Simulation summary

According to r²SCAN+rVV10+SOC, a S atom occupying a Te lattice site (S_Te) (8-fold site) in Y7Co2Te2 (space group Imm2) (site fraction 1/6) has a density of states within about 0.4 eV of the Fermi level of 0.840 states/eV per atom.
At the HSE12s level, a Cu atom occupying a Ta lattice site (Cu_Ta) in fergusonite yttrium tantalate (space group C2/c) (doped with 25% copper) (remark: doubtful: the cells may differ in a second way, such as a distortion that only some of them made, so their differences needn't come from the stated change) shows a calculated gap between filled and empty levels of 2.593 eV.